Simulation summary

Compound & Space group & System & Functional & Frequency below which heat is carried (50%) [cm-1] & Frequency below which heat is carried (90%) [cm-1] \\
\hline
Sr$_{2}$Ga$_{2}$O$_{5}$ & #61 & T = 600 K & r2SCAN & 41 & 139 \\